{"compound": "bare (110)-oriented tungsten surface", "system": "surface W atom (bonded to 10 W, and to O of the adsorbate; 0.1 Å above the adsorbate-free surface's top heavy atom) beside intact adsorbed MeOH, coverage 0.88 per nm²", "method": "r²SCAN+rVV10", "shortest W–W bond length [angstrom]": 2.75, "longest W–W bond length [angstrom]": 3.19, "W–O(ads) bond length [angstrom]": 2.22}